{"formula": "(H3O)8NiSn3Cl24·32H2O", "sg": "P-1", "xc": "r2SCAN+rVV10", "formation energy per atom [eV/atom]": -1.06}
{"formula": "NiGaGe", "sg": "R-3m", "case": "(01-15) surface, no spin", "xc": "DFT (r2SCAN)", "work function Φ [eV]": 4.62}
{"formula": "NiIrGe2 (100) surface", "sg": "P21/c, #14", "case": "treated as non-magnetic", "xc": "r2SCAN+rVV10", "work function Φ [eV]": 4.71}
{"formula": "Cu2Ge3O8", "sg": "C2/m, #12", "xc": "r2SCAN+U+rVV10", "computed Eg (direct) [eV]": 2.44}
{"formula": "B4AsP3", "sg": "P3m1, #156", "xc": "the study of doping limits (r2SCAN+rVV10, against HSE06's band edges)", "p-type dopability limit above the valence band edge [eV]": -1.37, "n-type doping limit (E_CBM − EF) [eV]": -0.12}
{"formula": "Tb2MgZrO6", "sg": "P21/c, #14", "xc": "r2SCANh", "εs": 21.0}
{"formula": "CoBe4Al", "sg": "F-43m, #216", "xc": "DFT (r2SCAN)", "formation energy per atom [eV/atom]": -0.33}
{"formula": "Hg8Ir8O27", "sg": "P-4m2, #115", "xc": "DFT (r2SCAN)", "formation energy per atom [eV/atom]": -0.70}
{"formula": "MgNb4O10", "sg": "P1, #1", "case": "interstitial H (H_i)", "xc": "the study of a defect (r2SCAN, against HSE06's band edges)", "formation energy of the defect with the Fermi level at mid-gap, under growth conditions that favour it [eV]": 0.54}
{"formula": "La5Se5S2", "sg": "C2/m, #12", "xc": "DFT-PBEsol", "mass density [g cm⁻³]": 5.69, "E_hull (compound itself excluded from the hull) [meV atom⁻¹]": 44, "DOS at EF [per eV per atom]": 0.17}
{"formula": "Ta9W6TlIn2", "sg": "Cmcm", "xc": "DFT (r2SCAN)", "formation energy per atom [eV/atom]": -0.05}
{"formula": "Li4Sb", "sg": "I4/m, #87", "xc": "r2SCAN+rVV10", "formation energy per atom [eV/atom]": -0.49}
{"formula": "Y12BiTa3O28", "sg": "P2, #3", "xc": "r2SCANh", "formation energy per atom [eV/atom]": -3.55}
{"formula": "Li4Sr3CaGa3AlN8", "sg": "Pm", "xc": "r2SCAN+U, at the ground state's structure", "estimated depth of the Ce³⁺ 5d level below the conduction band edge [eV]": 0.46}
{"formula": "K4Hg2PoSe", "sg": "R-3m", "xc": "r2SCAN+rVV10", "formation energy per atom [eV/atom]": -0.87}
{"formula": "Mo5Os4Ir15", "sg": "P-3m1, #164", "xc": "DFT (r2SCAN)", "mass density [g cm⁻³]": 19.92, "E_hull (compound itself excluded from the hull) [meV atom⁻¹]": 13, "cohesion energy [eV/atom]": 7.27, "DOS at EF [per eV per atom]": 0.56}
{"formula": "Ba15EuNi16O32", "sg": "Pm, #6", "xc": "r2SCAN+U", "computed band gap [eV]": 0.21}
{"formula": "CaF2-type PtAl2", "xc": "DFT (r2SCAN)", "mass density [g cm⁻³]": 8.06, "E_hull (compound itself excluded from the hull) [meV atom⁻¹]": -32, "cohesion energy [eV/atom]": 5.26, "DOS at EF [per eV per atom]": 0.38, "measured": "density = 7.963 g/cm³ (X-ray)"}
{"formula": "NbCu3Po4", "sg": "P-43m, #215", "xc": "r2SCAN+rVV10", "modulus of rigidity (G) [GPa]": 22, "Young's modulus [GPa]": 54}
{"formula": "BiRuSe", "sg": "P21/c", "case": "(010) surface", "xc": "DFT (r2SCAN)", "IP [eV]": 4.54}
{"formula": "RbAsF6", "sg": "R-3m", "xc": "DFT (r2SCAN)", "computed band gap [eV]": 6.59}
{"formula": "LiTaNb2", "sg": "Cmme", "xc": "DFT (r2SCAN)", "formation energy per atom [eV/atom]": 0.09}
{"formula": "Ga9Ge2BiAs6", "sg": "C2, #5", "xc": "DFT (r2SCAN)", "atomic volume [Å³/atom]": 23.7}
{"formula": "Ba3B14", "sg": "P4/mmm, #123", "xc": "r2SCAN+rVV10", "formation energy per atom [eV/atom]": -0.47}